formula & space group & system & functional & remark & result \\
\hline
Sc2Ni2In & P4/mbm & (100) surface, 7.1 Å film & GGA-PBEsol & - & surface energy 1.7 J/m2 \\
Zr2Sn2GeC3 & Cmm2 & - & PET-MAD-S 1.6 (machine-learned potential) & - & bulk modulus 110 GPa \\
beta-silicon nitride & P63/m & point defect V_Si×, 42-atom simulation cell & GGA-PBE & doubtful: the moment doesn't fit the electron count, so bands are partly filled on this k-mesh & net spin moment of the cell 3.771 μB; largest spin moment on one atom 0.699 μB \\
YSc2InN4 (100) & I-4m2 & 4.6 Å slab & PET-OMAD-S (machine-learned potential) & - & surface energy 1.0 J/m2 \\